{"compound": "[Cu(H2O)6]²⁺(aq)", "system": "octahedral, doublet", "method": "B3LYP-D4/C-PCM with 12 explicit outer waters", "mean bond length from Cu to water [Å]": 2.157, "mean number of hydrogen bonds donated to the outer waters": 12, "mean number of hydrogen bonds accepted from the outer waters": 4.3}